The (010) surface of Nb11Mo [Cmmm] (6.9 Å film) was studied in HSE06 hybrid DFT, where its electron work function equals 4.72 eV.
Within rev-vdW-DF2, MgPd4As2 [P1] is found to have a density of states within about 0.4 eV of the Fermi energy of 0.404 states/eV per atom.